According to AM05, monoclinic CuGaTeS (Cc, #9) has a reciprocal of the direction-averaged inverse hole effective mass of 0.228 m₀.

According to mBJ, cubic Ba₂GaNbO₆ (Fm3̄m, #225) (remark: doubtful) has a reciprocal of the direction-averaged inverse hole effective mass of 1.458 m₀.

According to rVV10, monoclinic PoTeSe₄ (C2, #5) has a reciprocal of the direction-averaged inverse hole effective mass of 0.147 m₀, a Voigt–Reuss–Hill shear modulus of 16.68 GPa, an E_Hill of 42.13 GPa, a Γ-point frequency of the computational cell's topmost phonon branch of 166.2 cm^-1, a mixing energy relative to TeSe₂ and PoSe₂ in the C2 structure of 5.522 meV per atom and a Poisson's ratio (Voigt–Reuss–Hill average) of 0.263.

According to LDA, trigonal Y₂In₃Ga₃N₈ (P3m1, #156) has a reciprocal of the direction-averaged inverse hole effective mass of 0.382 m₀.

At the r2SCAN level, orthorhombic Na₂PdS₂ (Immm, #71) shows a reciprocal of the direction-averaged inverse hole effective mass of 1.199 m₀.

At the r2SCAN level, monoclinic Cu₂In₂Te₃S (C2, #5) shows a reciprocal of the direction-averaged inverse hole effective mass of 0.402 m₀, a Voigt–Reuss–Hill shear modulus of 23.06 GPa, an E_Hill of 60.53 GPa, a Poisson's ratio (Voigt–Reuss–Hill average) of 0.313 and a polycrystalline P-wave velocity of 3.831 km/s.

At the SCAN+rVV10 level, hexagonal ScAl₃O₆ (P6̄m2, #187) shows a reciprocal of the direction-averaged inverse hole effective mass of 0.898 m₀.

According to rVV10, triclinic Hg₂AsI₂ (P1̄, #2) has a reciprocal of the direction-averaged inverse hole effective mass of 0.650 m₀, a Voigt–Reuss–Hill shear modulus of 7.99 GPa, an E_Hill of 21.03 GPa, a Poisson's ratio (Voigt–Reuss–Hill average) of 0.317 and a polycrystalline P-wave velocity of 2.053 km/s.

According to PBEsol, tetragonal Sr₂PtH₄ (I4/mmm, #139) has a reciprocal of the direction-averaged inverse hole effective mass of 0.530 m₀, a Voigt–Reuss–Hill shear modulus of 26.92 GPa, an E_Hill of 68.01 GPa, a single-crystal elastic constant C11 of 91.00 GPa and a single-crystal elastic constant C12 of 25.80 GPa.

At the r2SCAN level, rhombohedral LiRuAs₂O₆ (R3, #146) (remark: not the ground state; doubtful) shows a reciprocal of the direction-averaged inverse hole effective mass of 3.832 m₀, a Voigt–Reuss–Hill shear modulus of 14.65 GPa, an E_Hill of 39.95 GPa, a largest on-site spin moment of 1.689 μ_B and a Poisson's ratio (Voigt–Reuss–Hill average) of 0.363.

At the HLE17 level, Cs2ZrBr5I (I4mm) shows a reciprocal of the direction-averaged inverse hole effective mass of 1.304 m₀.

At the PBEsol level, BSi2P (I-42d) (remark: doubtful: the gap is so narrow that the bands may be inverted) shows a reciprocal of the direction-averaged inverse hole effective mass of 0.293 m₀.

At the PBEsol level, Li2MgSnS4 (P2/m) (remark: doubtful) shows a reciprocal of the direction-averaged inverse hole effective mass of 0.759 m₀.

At the r2SCAN level, tetragonal Si₃Ge₂Sn (I4̄m2, #119) shows a reciprocal of the direction-averaged inverse hole effective mass of 0.141 m₀.

According to GAM, InGaBP3 (P63mc) (remark: doubtful: the gap is so narrow that the bands may be inverted) has a reciprocal of the direction-averaged inverse hole effective mass of 0.319 m₀.

According to PBEsol, rhombohedral Mg₅Se₂Te₃ (R3m, #160) has a reciprocal of the direction-averaged inverse hole effective mass of 0.505 m₀, a Voigt–Reuss–Hill shear modulus of 12.59 GPa, an E_Hill of 34.15 GPa, a single-crystal elastic constant C11 of 60.07 GPa and a single-crystal elastic constant C12 of 30.62 GPa.